DFT results

monoclinic HfO2 (P21/c), Bi on Hf's site, net spin 0 μB at charge +1 and 1 μB at charge 0 by HSE06 (remark: one charge is never the lowest (negative U); such energies were too low in their lab check) → vertical photoluminescence energy for electron capture at charge +1 2.43 eV, Franck-Condon photoionization energy for electron release from charge 0 4.64 eV